Simulation summary

At the MACE-MPA-0 (machine-learned potential) level, ScRh2NiB (space group P4/mmm) (+1.5% biaxial strain in the (110) plane) shows a lowest optical phonon at the zone centre (negative if imaginary) of 81.21 cm⁻¹.

At the r²SCAN level, RbGaH4 (rubidium gallium hydride) (space group F-43m) shows a lowest optical phonon at the zone centre (negative if imaginary) of 38.40 cm⁻¹, a mean electronic relative permittivity of 2.516, a long-wavelength refractive index (mean over directions) of 1.586 and a birefringence (extraordinary less ordinary index) of 0.000.

According to r²SCAN, intermetallic Ag2In (space group Cmcm) (biaxial ε∥ = +1.5%, (001) plane) (remark: doubtful: the k-mesh, or the interpolation on it, may be too coarse) has a lowest optical phonon at the zone centre (negative if imaginary) of 62.97 cm⁻¹.

According to rVV10, PtTiS2Se2 (space group P3m1) (-2% [1-100] uniaxial strain) has a lowest optical phonon at the zone centre (negative if imaginary) of 29.75 cm⁻¹.